1. AlP (space group P42/mnm), on the lattice of AlAs: PET-OMat-S (machine-learned potential) (remark: without LO-TO splitting) highest optical phonon frequency at Γ 385 cm^-1